{"formula": "Ru(0001) fully covered with fcc-site H", "case": "C atom (in C2H3; bonded to 2 H and C, and to Ru of the surface) of reacted C2H2 (turned into C2H3 (with H from the slab, on Ru)), coverage = 0.99/nm2", "xc": "PBEsol ΔSCF on r2SCAN+rVV10 geometries", "remark": "not checked against measurements; other products may be lower", "C 1s XPS chemical shift with respect to C bonded to H and C in C2H2 gas, with the work function of the surface before adsorption added [eV]": -2.68}
{"formula": "hydroxylated α-cristobalite SiO2(101) (single silanols, 4.9 OH/nm²)", "case": "C atom (in a molecule with no bond to the surface; bonded to 3 F and C) of intact adsorbed CF3COOH, coverage = 0.61/nm2", "xc": "HSE06 ΔSCF on r2SCAN+rVV10 geometries", "remark": "not checked against measurements", "C 1s XPS chemical shift referenced to the C atom bonded to C and 3 F in the free CF3COOH molecule [eV]": -0.48}
{"formula": "Mo(110), with half a layer of O in threefold hollows (2×1)", "case": "C atom (bonded to H, C and S; one of 2 alike) of intact adsorbed thiophene, coverage 0.89 per nm²", "xc": "r2SCAN ΔSCF on r2SCAN+rVV10 geometries", "remark": "not checked against measurements", "core-level C 1s binding-energy shift (relative to C bonded to H, C and S in gaseous thiophene, after adding the adsorbate-free surface's work function) [eV]": -1.14, "initial-state part of the C 1s shift (relative to C bonded to H, C and S in gaseous thiophene, after adding the adsorbate-free surface's work function) [eV]": 1.21, "final-state (screening) part of the C 1s shift (relative to C bonded to H, C and S in gaseous thiophene, after adding the adsorbate-free surface's work function) [eV]": -2.35}
{"formula": "Si(100)-(2×1) with two Cl atoms per dimer, one at each end", "case": "C atom (in C8H24N4Zr; bonded to 3 H and N; one of 8 alike) of reacted Zr(NMe2)4 (split into C6H18ClN3Zr (with Cl from the slab, with no bond to the surface) and C2H6N (on Si)), coverage = 0.85/nm2", "xc": "r2SCAN ΔSCF on r2SCAN+rVV10 geometries", "remark": "not checked against measurements; other products may be lower", "core-level shift (CLS) of C 1s relative to C with 3 H and one N as bonded neighbours in the isolated Zr(NMe2)4 molecule [eV]": 0.20, "C 1s core-level shift in the initial-state approximation, referenced to C with 3 H and one N as bonded neighbors in gaseous Zr[N(CH3)2]4 [eV]": 1.23, "final-state (screening) part of the C 1s shift (relative to C bonded to 3 H and N in gaseous Zr(NMe2)4) [eV]": -1.03}
{"formula": "hydroxylated monoclinic HfO2(-111) surface (2.3 terminal OH/nm², 2.3 bridging OH/nm²)", "case": "C atom (in C3H8HfN; bonded to 3 H and C) of the adsorbed product of the step O-H* + (O)2Hf(NEtMe)2* → (O)3Hf(NEtMe)* + HNEtMe (earlier: Hf(NEtMe)4 binds at O-H and loses NEtMe as HNEtMe, then the grafted group loses NEtMe as HNEtMe to another O-H), coverage = 0.76/nm2", "xc": "HSE06 ΔSCF on r2SCAN+rVV10 geometries", "remark": "not checked against measurements; the product may have lower forms", "C 1s core-level shift vs. C bound to 3 H and another C in gas-phase TEMAH [eV]": 0.05}
{"formula": "clean α-Al2O3(0001)", "case": "C atom (bonded to 3 H and N; one of 6 alike) of intact adsorbed SiH(NMe2)3, coverage = 0.73/nm2", "xc": "PBEsol ΔSCF on r2SCAN+rVV10 geometries", "remark": "not checked against measurements", "C 1s core-level shift (CLS) referenced to C with 3 H and one N as bonded neighbors in the free tris(dimethylamino)silane (3DMAS) molecule [eV]": 0.34}
{"formula": "4H-CSi", "sg": "P63mc", "case": "S_{Si} center, 4H polytype, charge 0, on the Si site with 4 C at 1.88 to 1.89 Å, atom: C with 3 Si at 1.77 to 1.78 Å, 2.5 Å from the defect", "xc": "r2SCAN ΔSCF", "remark": "such values missed their lab check", "C 1s core-level shift relative to the same site in the perfect crystal [eV]": -2.07, "C 1s XPS chemical shift vs. the mean of all carbon sites in the defect-free crystal [eV]": -2.09, "C 1s initial-state CLS vs. the equivalent site in defect-free bulk [eV]": -1.69, "final-state relaxation contribution to the C 1s BE shift from the perfect-lattice value at the same site [eV]": -0.38}
{"formula": "bare (001) surface of C54-TiSi2", "case": "C atom (in CO; bonded to O, and to Ti of the surface) of reacted CoCp(CO)2 (split into C5H5Co (on Si and Ti), CO (on Ti) and CO (on Si and Ti)), coverage = 0.64/nm2", "xc": "r2SCAN ΔSCF on r2SCAN+rVV10 geometries", "remark": "not checked against measurements; the thin slab distorts; the surface is metastable, as it has a lower form; other products may be lower", "C 1s core-level shift (CLS) referenced to gaseous CpCo(CO)₂ (C bonded to O and Co) after addition of the adsorbate-free substrate's work function [eV]": -3.70, "initial-state part of the C 1s shift (relative to C bonded to O and Co in gaseous CoCp(CO)2, after adding the adsorbate-free surface's work function) [eV]": -0.36, "final-state (screening) part of the C 1s shift (relative to C bonded to O and Co in gaseous CoCp(CO)2, after adding the adsorbate-free surface's work function) [eV]": -3.34}
{"formula": "adsorbate-free Cu (111) facet", "case": "C atom (bonded to 3 H and Al; one of 2 alike) of intact adsorbed AlHMe2, coverage = 1.14/nm2", "xc": "RPBE ΔSCF on r2SCAN+rVV10 geometries", "remark": "not checked against measurements", "core-level C 1s binding-energy shift (relative to C bonded to 3 H and Al in gaseous AlHMe2, after adding the adsorbate-free surface's work function) [eV]": -2.08}
{"formula": "SiO2 on the basal planes of 4H-SiC", "case": "C atom (bonded to 3 Si at 1.78 to 1.79 Å; 0.0 Å from the defect's centre; 0.8 Å into the 4H-SiC from the interface at the C face (000-1) of 4H-SiC) at a C dangling bond (backed by three Si) (charge -1; 0.8 Å into the 4H-SiC from the interface at the C face (000-1) of 4H-SiC) in a stack", "xc": "HSE06 ΔSCF", "remark": "atoms' shifts narrowly missed their lab check; one small model of the interface", "ΔE_B(C 1s) relative to the same atom in the defect-free system [eV]": -2.40}
{"formula": "adsorbate-free Ir (111) facet", "case": "C atom (bonded to 2 H, C and Al, and to Ir of the surface) of intact adsorbed AlEt3, coverage = 0.98/nm2", "xc": "RPBE ΔSCF on r2SCAN+rVV10 geometries", "remark": "not checked against measurements; partly dissociated, with a bond stretched by over 18%", "core-level C 1s binding-energy shift (relative to C bonded to 2 H, C and Al in gaseous AlEt3, after adding the adsorbate-free surface's work function) [eV]": 0.05}
{"formula": "C", "sg": "Fd-3m", "case": "(H_{i}–H_{i}) defect complex, charge 0, atom: C with 1 H at 1.02 Å and 3 C at 1.50 Å, 1.0 Å from the defect", "xc": "PBEsol ΔSCF on r2SCAN geometries", "remark": "such values missed their lab check; it made C-H's shift too negative", "C 1s core-level shift relative to the perfect crystal [eV]": -1.41}
{"formula": "bare RuAl (110) substrate", "case": "C atom (bonded to O and Mo, and to 2 Ru and Al of the surface; one of 2 alike) of intact adsorbed Mo(CO)6, coverage = 1.00/nm2", "xc": "RPBE ΔSCF on r2SCAN+rVV10 geometries", "remark": "not checked against measurements; at best metastable, as a reacted form is lower", "chemical shift ΔE_b of the C 1s photoelectron line after adding the work function of the surface without adsorbates, taking C attached to O and Mo in gas-phase Mo hexacarbonyl as zero [eV]": -3.27}
{"formula": "bare NiSi(010), in the setting Pnma, whose b is the shortest axis", "case": "C atom (bonded to H, C and S, and to Si of the surface) of intact adsorbed thiophene, coverage 0.89 per nm²", "xc": "RPBE ΔSCF on r2SCAN+rVV10 geometries", "remark": "not checked against measurements; the thin slab distorts; the surface is metastable, as it has a lower form", "core-level C 1s binding-energy shift (relative to C bonded to H, C and S in gaseous thiophene, after adding the adsorbate-free surface's work function) [eV]": -1.25}
{"formula": "amorphous Si3N4 with 4.3 NH2 and 4.3 NH per nm²", "case": "C atom (bonded to H, O and C, and to N of the surface) of intact adsorbed MeCHO, coverage 0.86 per nm²", "xc": "r2SCAN ΔSCF on r2SCAN+rVV10 geometries", "remark": "not checked against measurements; one small patch, and a learned potential made the glass; the surface is metastable, as it has a lower form; at best metastable, as a reacted form is lower", "core-level C 1s binding-energy shift (relative to C bonded to H, O and C in gaseous MeCHO) [eV]": -2.97, "initial-state part of the C 1s shift (relative to C bonded to H, O and C in gaseous MeCHO) [eV]": -0.73, "final-state (screening) part of the C 1s shift (relative to C bonded to H, O and C in gaseous MeCHO) [eV]": -2.24}